rev-vdW-DF2 run on substitutional Ge on the Mo site in freestanding 2H-MoTe2 monolayer (remark: such values missed their lab check) finished: (2-/-) charge transition level above the VBM = 1.27 eV, (2-/-) charge transition level below the CBM = -0.17 eV, Fermi-level position of the -1/-2 charge-state transition, with the vacuum level as zero = -3.81 eV
PBEsol on r2SCAN geometries run on AlN [P63mc], slip by 1/3[1-100] on (0001), in the glide set, under 2% tensile biaxial strain in the plane (remark: not checked against measurements) finished: unstable stacking fault energy γ_usf with relaxation only normal to the slip plane = 2160 mJ/m², generalized stacking fault energy (GSFE) at the end of the slip path, relaxed only normal to the fault plane = 257 mJ/m²
r2SCAN+rVV10 on rescaled PBEsol geometries run on cubic ruthenium monoaluminide [Pm-3m], (5 5 -1)-oriented surface, unreconstructed, vicinal to (110), second lowest-energy edge termination in PBEsol at midway chemical potentials, whose least coordinated atom is Ru with 7 neighbours, with 0.5 fewer Al atoms per period than the crystal and its terraces would have (remark: not checked against measurements; run without spin, though a magnetic state lies lower) finished: surface energy per unit area (chemical potentials midway between the pure elements' limits) = 3.10 J m-2
PBEsol on r2SCAN+rVV10 geometries run on short-circuited Mo(110)/Hf0.5Zr0.5O2(001)/Mo(110) capacitor with a polar Pca2_1 film, 8 cation planes thick, ordered alloy, bcc Mo strained to fit the film, abrupt single-domain model, polarization counted from cubic fluorite, with 1 O added for each outermost cation at its top interface, polarized away from the top interface (remark: not checked against measurements) finished: E_z in the film (+z along the out-of-plane polarization) = -2.6 MV/cm
ωB97X-D3(BJ) run on gaseous CoCl2⁺, quintet, cation of: cobalt dichloride finished: centre-to-ligand Co–Cl distance = 2.026 angstrom, angle subtended at Co by two Cl atoms = 180 °
RPBE + Boltzmann transport run on tetragonal LuNi2Si2 [I4/mmm] (remark: the same calculation in r2SCAN missed its lab check) finished: electron-phonon resistivity at 673 K along [100] = 47.9 μΩ·cm, c-axis phonon-limited resistivity at 673 K = 26.4 μΩ·cm, orientationally averaged phonon-limited resistivity at 673 K = 37.6 μΩ·cm
r2SCAN on r2SCAN+rVV10 geometries run on hydroxylated monoclinic HfO2(-111), with 2.3 terminal OH and 2.3 bridging OH per nm², surface Hf atom (bonded to 6 O, and to O of the adsorbate; 1.8 Å below the adsorbate-free surface's top heavy atom) beside intact adsorbed MoO2Cl2, coverage 0.76 per nm² finished: ground-state q_Bader(Hf) = 2.65 e, Bader charge on core-ionised Hf, counting the hole's positive charge = 2.81 e
r2SCAN-D4//ωB97X-D3(BJ) run on cleavage of the RhCl2–O bond in gas-phase RhOCl2 (remark: not checked against measurements) finished: BDE(0 K) = 4.05 eV
harmonic transition-state theory on rev-vdW-DF2 run on bimolecular surface reaction of Al(CH3)3F and MoF5 adsorbates to Al(CH3)2F and Mo(CH3)F5 adsorbates on the (321) face of molybdenum (remark: this method missed its lab check on barriers; a bond is so stretched that an adsorbate may be little more than its pieces; the barrier may be far too high, as the path may not begin at the reactant's lowest pose; only an estimate, as no saddle converged) finished: log10 of the forward rate constant in s⁻¹ at 200 °C, per site at unit coverages = 0.6, log10 of the forward rate constant in s⁻¹ at 300 °C, per site at unit coverages = 2.7, log10 of the forward rate constant in s⁻¹ at 400 °C, per site at unit coverages = 4.2
ωB97M-V//ωB97X-D3(BJ) run on gas-phase dissociative electron attachment e⁻ + ZnCl(iPr-amd) → ZnCl⁻ + iPr-amd, iPr-amd: N,N'-diisopropylacetamidinato (remark: not checked against measurements) finished: thermodynamic energy threshold E_thr at 0 K = 1.64 eV
r2SCAN run on cubic copper [Fm-3m], Ru_Cu–F_Cu defect pair, 108-site supercell, 4.05 Å apart, on lattice sites 3.57 Å apart, sharing no host neighbours finished: relaxation volume difference ΔΩ_rel (pair minus sum of isolated defects) = 0.2 Å3, largest displacement among the host lattice atoms = 0.07 angstrom, q_Bader(Ru) = -0.28 e, minimum Ru-Cu distance = 2.55 angstrom, displacement of Ru from the ideal lattice site = 0.00 angstrom, q_Bader(F) = -0.75 e
r2SCAN+rVV10 run on clean Si(001)-2×1, calculated in a cell of four dimers, neutral Ge atom on Si's site, 1.18 nm² cell finished: Hirshfeld charge of the Ge atom (in the sixth atomic layer) = -0.01 e, Hirshfeld charge of the Ge atom (in the ninth atomic layer) = -0.01 e